Calculated properties

We ran GGA-PBE on ReCaSrBaS<sub>6</sub> in I-4 (remark: doubtful: the average over energy may be far from the value at the Fermi level itself, and can even change the other way) and found that its density of states within about 0.4 eV of the Fermi level is 0.502 states/eV per atom. We ran r²SCAN on a (010) slab of NiPtSi<sub>2</sub> in Pmn2<sub>1</sub> (slab thickness = 10.8 Å) and found that its work function is 4.96 eV. We ran PET-OMat-S (machine-learned potential) on the Fe<sub>Al</sub> defect (next to 8 Al, 3 Hf and 1 Nb) in Al<sub>6</sub>NbHf in C2/m (1 out of 18) and found that its substitution energy is 0.89 eV. When the (100) surface of NiCu4 in C2/m (7.1 Å film) is calculated with LDA, the work function is 4.97 eV. When the Hg<sub>Ga</sub><sup>0</sup> defect (site 1 of 2) in defect chalcopyrite Ga<sub>2</sub>HgSe<sub>4</sub> (35-site supercell, all Δμ = 0 relative to the elemental phases) is calculated with GGA-PBEsol, the formation energy is 1.96 eV. We ran HSE06@PBE on the (001) surface of Rb5H4Cl in I4/mmm (6.2 Å film) and found that its electron affinity is 0.67 eV. We ran r²SCAN on Ge substituting for Al (next to 5 Al and 1 As) in Al6As in R-3m (2.08% Ge) and found that its lattice constant a is 8.221 Å, its lattice constant c is 17.83 Å, its mean distance from the doped site to its 6 nearest neighbours is 2.599 Å and its change in volume per atom is -0.102 %. When a (11-20) slab of ZnSiN<sub>2</sub> in R-3m (slab thickness = 5.7 Å) is calculated with revPBE+D3(BJ) (remark: doubtful: it includes the strain energy of another functional's geometry), the surface energy is 2.68 J/m².